Calculated properties

Compound	Symmetry	System	Functional	Remark	Isotropic hyperfine parameter a for ²⁷Al [MHz]	Axial part b of the aluminum-27 hyperfine interaction (A∥ = A_iso + 2b) [MHz]
alpha-Al2O3	No. 167	point defect Fe_i, charge -1, spin 1/2, about C1 symmetry, nucleus: Al with 4 O at 1.79 to 2.04 Å and 1 Fe at 2.16 Å, 2.16 Å from the atom with the most spin	r2SCAN on HSE06 geometries	this charge is never the stable one; the isotropic part lacks core polarization	-227	-6.62